Computed values

* BiSe2 (bismuth diselenide) (space group C2/m), Se 3d5/2 core level: HSE06 core-level binding energy referenced to the VBM 52.82 eV
* LaYZn2As2O2 (space group P4mm): r2SCAN powder d_eff 2.93 pm/V, largest nonlinear optical coefficient d with fundamental and second harmonic polarised in the same direction 3.93 pm/V, Miller's delta 0.006 pm/V
* hexagonal zinc indium sulfide (space group P-3m1): HSE06 with spin–orbit coupling intrinsic carrier concentration at 600 K 5.7e+15 cm⁻³, intrinsic carrier concentration at 900 K 2.3e+17 cm⁻³
* CaLu2O4 (space group Cmcm), electrons: r2SCAN with spin–orbit coupling absolute Seebeck coefficient S(T = 300 K) at doping level N = 1e+18 cm⁻³ -465 μV/K, absolute Seebeck coefficient S(T = 300 K) at doping level N = 1e+19 cm⁻³ -270 μV/K, absolute Seebeck coefficient S(T = 300 K) at doping level N = 1e+20 cm⁻³ -104 μV/K, absolute Seebeck coefficient S(T = 300 K) at doping level N = 1e+21 cm⁻³ -24 μV/K